DFT results

monoclinic ScTaPbGe₃ (space group C2, #5) | DFT-PBE (remark: doubtful: the cell and its end members may not have kept one structure) | enthalpy of mixing ΔH_mix from the F222 end members ScTaGe₄ and ScTaPb₄: 98.16 meV/atom